Simulation summary

compound  symmetry  method  formation energy per atom [eV/atom]  observed
Mg11ZnSe12  P3m1  r2SCAN+rVV10  -1.39  -
Rb₃Mg₃CH₃Br₈  Pnma, No. 62  r2SCAN+rVV10  -1.41  -
Cr₂Ti₃Si₃  Cmcm, No. 63  DFT (r2SCAN)  -0.50  -
GaPdLa₂  Amm2, No. 38  DFT (r2SCAN)  -0.71  -
Hf₈CsN₁₀  R3m, No. 160  r2SCAN+rVV10  -1.82  -
Sr4PdSe3  Pm-3m  r2SCAN+rVV10  -1.85  -
AlMo₂B₂  P4/mbm, No. 127  DFT (r2SCAN)  -0.51  -
TiPbSiO₅  C2/c, No. 15  hybrid DFT (HSE06)  -2.56  -
Ba₃NTe  Cmcm, No. 63  DFT (PBEsol)  -0.98  -
ordered SrTe₀.₄S₀.₆  R3̄m, No. 166  r2SCAN+rVV10  -2.27  -
Zn₅Ni₆La₃  Immm, No. 71  DFT (r2SCAN)  -0.34  -
NbRbS₂  P6₃/mmc, No. 194  DFT (r2SCAN)  -1.33  -
Ho₂AcO₉H₉  P6₃/m, No. 176  DFT (r2SCAN)  -2.09  -
TlAsS₂  R3̄, No. 148  hybrid DFT (HSE06)  -0.27  -
Hg₂Hf₃B₅  P3̄m1, No. 164  DFT (r2SCAN)  -0.79  -
CsCuSiTe2S  C2221  r2SCAN+rVV10  -0.57  -
Rb₄GeO₄  C2/c, No. 15  hybrid DFT (HSE06)  -1.60  -
Cs2RbYH5F  I4mm  DFT (r2SCAN)  -0.92  -
Ga₂CuSi₄O₁₂  P2₁, No. 4  r2SCAN+U+rVV10  -2.57  -
Sc2PdCu  Fm-3m  r2SCAN+rVV10  -0.58  -
rock-salt LiBr  Fm-3m  r2SCAN+rVV10  -1.74  formation enthalpy -83.9 kcal/mol (NaCl type, 298 K)
Ti₂NiCuBa₄O₁₂  Cm, No. 8  DFT (r2SCAN)  -2.57  -
V₂Ni₉O₁₂  C2/m, No. 12  r2SCAN+U  -1.48  -
stannite SnMgCu₂Se₄  -  r2SCAN+rVV10  -0.60  -
AlZn₂NaTe₄  I4̄, No. 82  DFT (r2SCAN)  -0.64  -
MoBaS₄  C2/m, No. 12  vdW-DF3-opt2  -1.07  -
Zr₇N₈  R3̄m, No. 166  DFT (r2SCAN)  -1.82  -
Nb₁₅Cu₂Ba₁₀Rb₃O₅₀  Pm, No. 6  DFT (r2SCAN)  -2.96  -
Sr3Pd3AlH12  R-3m  DFT (r2SCAN)  -0.41  -
Ni₂Mg₃  Cmmm, No. 65  DFT (r2SCAN)  -0.02  -
LiRbCsPO₄  Pnma, No. 62  DFT (r2SCAN)  -2.44  -
Sr₂LaIr₈Ge₆Si₂Bi  P4/mmm, No. 123  DFT (r2SCAN)  -0.65  -